With DFT-r2SCAN, we obtain for ordered HfTa0.25Nb0.75N (I4mm) a density ρ of 12.09 g/cm3, an average nearest-neighbor distance of 2.187 Å, a unit cell dimension a of 4.657 Å, a c of 15.57 Å, an avg. NN distance (Nb) of 2.200 Å and an avg. NN distance (Ta) of 2.175 Å.

Calculations on a neutral vacant Ge site (VGe) (next to 6 Se) in ordered Sn0.5Ge0.5S0.75Se1.25 (P3m1) (36-atom supercell, elemental reference states) with SevenNet-l3i5+D3(BJ) (machine-learned potential) yield a formation enthalpy of 2.21 eV.

Calculations on intermetallic NbNiCuAl (I-4m2) with DFT-r2SCAN yield a DOS within ~0.4 eV of E_F of 0.517 states/eV per atom, a shear modulus (VRH average) of 57.13 GPa, a polycrystalline Young's modulus (Hill) of 155.2 GPa, a Voigt-Reuss-Hill Poisson ratio ν_VRH of 0.359, a longitudinal wave velocity of the polycrystalline aggregate of 5.905 km/s and an isotropic aggregate V_S of 2.772 km/s.

With DFT-r2SCAN, we obtain for the (1 0 0) facet of ordered Hf0.5Ti0.5S2 (P21) (11.6 Å thin film) a surface energy of 0.53 J/m^2.

With DFT-PBEsol, we obtain for SrAl2Te4 (strontium aluminum telluride) (I422) a volume of 31.9 A^3/atom.

With PET-OMAD-S (machine-learned potential), we obtain for the (1 1 0) facet of intermetallic Sc2PtSn (P4/mmm) (4.6 Å thin film) a surface energy of 0.96 J/m^2.

With SevenNet-0 (machine-learned potential), we obtain for CaPdMnGe2 (calcium palladium manganese germanide) (I-4m2) a volume of 18.7 A^3/atom.

With r2SCAN+SOC, we obtain for a neutral Cu-on-Ru antisite in RuCuCo2Al4 (I4/mmm) (32-atom cell) a DOS within ~0.4 eV of E_F of 0.365 states/eV per atom.

With DFT-HSE06, we obtain for a neutral Cu-on-Se antisite defect (CuSe) (site 1 of 3) in Ba2ThCu2Se5 (barium thorium copper selenide) (C2/m) (30-atom supercell, elemental reference states) (remark: doubtful: it includes the strain energy of another functional's geometry) a formation enthalpy of 4.28 eV.

Calculations on Pb substituting for Al in Zr5AlC2 (P-6m2) (1 in 4) with DFT (LDA) yield a DOS within ~0.4 eV of E_F of 0.573 states/eV per atom.

Calculations on intermetallic NbPtCuNi3 (R3m) with DFT-r2SCAN yield a NbPtCu4–NbPtNi4 mixing energy (F-43m endmembers as reference) of -2.036 meV atom⁻¹.

Calculations on a neutral Te-on-Si antisite (site 1 of 2) in La5Si2Te (Fmmm) (32-atom cell) with DFT-r2SCAN (remark: doubtful: this method may have relaxed the cell to another structure than the given one) yield a DOS within ~0.4 eV of E_F of 1.081 states/eV per atom.